At the DFT-r2SCAN level, A15 Cr3Ge shows a mean density of states in a window of roughly ±0.2 eV centred on E_F of 0.715 states/eV per atom.
According to DFT-HSE06, tetragonal SrRuP (P4/nmm) has a mean density of states in a window of roughly ±0.2 eV centred on E_F of 0.428 states/eV per atom, a G_VRH of 33.18 GPa, a VRH Young's modulus of 80.27 GPa, an elastic stiffness coefficient c11 of 164.3 GPa, an elastic stiffness coefficient c12 of 43.72 GPa and an elastic stiffness coefficient c13 of 14.12 GPa.
According to rev-vdW-DF2, rhombohedral Ti3Te5Se (R3) has a mean density of states in a window of roughly ±0.2 eV centred on E_F of 0.530 states/eV per atom.
According to DFT-r2SCAN, OsGa (Pm-3m) (on the lattice of FeGa) has a mean density of states in a window of roughly ±0.2 eV centred on E_F of 0.609 states/eV per atom and an average v_F of 7.182 10⁵ m/s.
At the DFT-r2SCAN level, orthorhombic NbTaW2Si2 (Fmm2) shows a mean density of states in a window of roughly ±0.2 eV centred on E_F of 0.699 states/eV per atom.
According to HSEsol+SOC, Ca4Pd4MgZn (C2/m) has a mean density of states in a window of roughly ±0.2 eV centred on E_F of 0.321 states/eV per atom.
According to DFT-PBEsol, orthorhombic BaHgZn2Ga (Imm2) (external pressure of 2 GPa) has a mean density of states in a window of roughly ±0.2 eV centred on E_F of 0.573 states/eV per atom.
According to DFT-r2SCAN, Cu3In (Pm-3m) has a mean density of states in a window of roughly ±0.2 eV centred on E_F of 0.279 states/eV per atom, an average v_F of 11.81 10⁵ m/s, a G_VRH of 40.47 GPa, a VRH Young's modulus of 110.0 GPa, an elastic stiffness coefficient c11 of 152.5 GPa and an elastic stiffness coefficient c12 of 118.4 GPa.
At the WC level, ZrNbAl6 (C2/m) shows a mean density of states in a window of roughly ±0.2 eV centred on E_F of 0.291 states/eV per atom.
At the DFT-PBEsol level, orthorhombic La2PtCu (Amm2) (-3.6% biaxial (100) strain at constant perpendicular cell length) shows a mean density of states in a window of roughly ±0.2 eV centred on E_F of 0.942 states/eV per atom, an average v_F of 3.425 10⁵ m/s, a strain energy E_s of 32.50 meV atom⁻¹ and an average in-plane stress (σ_xx + σ_yy)/2 (tensile > 0) of -6.370 GPa.
According to DFT-PBEsol, trigonal TaNbV2C2 (P3m1) has a mean density of states in a window of roughly ±0.2 eV centred on E_F of 0.481 states/eV per atom, a G_VRH of 90.73 GPa, a VRH Young's modulus of 241.7 GPa, an elastic stiffness coefficient c11 of 452.2 GPa, an elastic stiffness coefficient c12 of 147.5 GPa and an elastic stiffness coefficient c13 of 127.4 GPa.
At the r²SCAN-L level, monoclinic HfTa2VC2 (Pm) shows a mean density of states in a window of roughly ±0.2 eV centred on E_F of 0.612 states/eV per atom.